Computed values

[r²SCAN + a Boltzmann size-effect model] D022 Al3Ti, J ∥ [010] on (100), single crystal, diffuse surfaces with p = 0, Strukturbericht D0_22 (remark: not checked against measurements; its bulk resistivity comes from a calculation that missed its lab check): square-wire resistivity at 295 K (5 nm wide) = 41.0 μΩ cm, square-wire resistivity at 295 K (10 nm wide) = 25.3 μΩ cm, square-wire resistivity at 295 K (20 nm wide) = 17.0 μΩ cm